| Compound | Space group | System | Functional | Remark | Result | expt. |
|---|---|---|---|---|---|---|
| Ti3NbMoGa3 | #99 | - | HSE12s | - | calculated VBM–CBM gap 0.00 eV | - |
| VRu2Si | #123 | - | r²SCAN | - | ρ 9.138 g/cm^3; avg. NN distance rNN 2.526 Å; length of lattice vector a 2.919 Å; c lattice constant 5.998 Å; mean bond length between the V site and its 12 nearest neighbours 2.709 Å | - |
| MgHgSn2P4 | #82 | ε_[001] = +0.8%, uniaxial | r²SCAN | - | atomic volume 25.3 A^3/atom | - |
| Fr2LiScBr2Cl4 | #139 | - | GGA-PBEsol | without LO-TO splitting | maximum zone-center phonon frequency (no LO-TO splitting) 293 1/cm | - |
| LuAl | #221 | +1.6% strain along the [001] axis, no transverse cell relaxation | r²SCAN | - | avg. NN distance rNN 3.041 Å; minimum first-shell coordination distance d_min of Al 3.041 Å; maximum first-shell bond length around aluminum 3.041 Å | - |
| TaMo5 | P4/mmm | - | PET-MAD-S 1.6 (machine-learned potential) | - | formation energy from the elements -0.08 eV/atom | - |
| BaCa3CdTe5 | #8 | - | GGA-PBEsol | - | average electron effective mass 0.63 mₑ | - |
| Ga2Al2TeS3Se2 | P1 | - | MACE-MPA-0 (machine-learned potential) | - | polycrystalline shear modulus in the Voigt-Reuss-Hill approximation 18.94 GPa; aggregate Young's modulus Y (VRH) 46.79 GPa; maximum zone-centre vibrational frequency of the computational cell 451.6 1/cm; enthalpy of mixing ΔH_mix from the Cm end members GaAlS2Se and GaAlTe2Se 18.18 meV atom⁻¹; Voigt-Reuss-Hill Poisson ratio ν_VRH 0.235; speed of sound (longitudinal, polycrystalline) 3.845 km/s | - |
| TiZr2S6 | #12 | - | vdW-DF2 | - | formation energy from the elements -1.67 eV/atom | - |
| ZnTiTeO6 | #149 | - | SevenNet-0 (machine-learned potential) | - | polycrystalline shear modulus in the Voigt-Reuss-Hill approximation 38.63 GPa; aggregate Young's modulus Y (VRH) 104.1 GPa; elastic tensor component C11 228.9 GPa; elastic tensor component C12 117.7 GPa; elastic tensor component C13 62.10 GPa; elastic tensor component C33 138.2 GPa | - |
| Y4Se3STe2 | C2 | - | GGA-PBEsol | - | speed of sound (longitudinal, polycrystalline) 3.909 km/s; polycrystalline transverse sound velocity 2.177 km/s; elastic Debye temperature θD 231.2 K | - |
| La2ZnO2 | I4/mmm | - | LDA | - | electronic DOS in a window of about ±0.2 eV centered on the Fermi energy 0.589 states/eV per atom | - |
| ordered Sc0.25Al0.75N | #160 | - | r²SCAN | - | length of lattice vector a 3.166 Å; c lattice constant 31.48 Å; ρ 3.316 g/cm^3; avg. NN distance rNN 1.913 Å; minimum first-shell coordination distance d_min of Al 1.887 Å; maximum first-shell bond length around aluminum 1.928 Å | - |
| V5Pd | Cmmm | - | MACE-MPA-0 (machine-learned potential) | without LO-TO splitting | maximum zone-center phonon frequency (no LO-TO splitting) 249 1/cm | - |
| MgHgSn2As3P | P1 | - | r²SCAN | - | lowest zone-center optical phonon frequency (negative if imaginary) 40.28 1/cm | - |
| V4AuC2S | #187 | - | r²SCAN | - | atomic volume 11.8 A^3/atom | - |
| AsTe | #139 | - | GGA-PBEsol | - | atomic volume 26.5 A^3/atom | - |
| CoPtSi4 | P4/mmm | at 12 GPa | BEEF-vdW | - | electronic DOS in a window of about ±0.2 eV centered on the Fermi energy 0.207 states/eV per atom | - |
| SrPdGe3 | I4mm | - | r²SCAN | - | ρ 6.616 g/cm^3; avg. NN distance rNN 2.677 Å; length of lattice vector a 4.498 Å; c lattice constant 10.22 Å; mean bond length between the Pd site and its 5 nearest neighbours 2.513 Å | a = 4.468, c = 10.286 Å (BaNiSn3 type, powder, X-ray Rietveld refinement) |
| WFe5 | #189 | - | GGA-PBEsol | - | lowest zone-center optical phonon frequency (negative if imaginary) 158.6 1/cm | - |
| Cs4BaSr3Bi4 | #121 | (001) plane strained biaxially by +0.8% | PET-OMat-S (machine-learned potential) | - | lowest zone-center optical phonon frequency (negative if imaginary) 23.08 1/cm | - |
| BaMgIn3 | #107 | - | GGA-PBEsol | - | bulk modulus B 38 GPa | - |
| AgCuSn | #9 | in the AgCuAl lattice | GGA-PBEsol | - | avg. NN distance rNN 2.626 Å; mean bond length between the Sn site and its 12 nearest neighbours 2.732 Å | - |
| HgBiAs | P3m1 | - | r²SCAN | - | atomic volume 29.1 A^3/atom | - |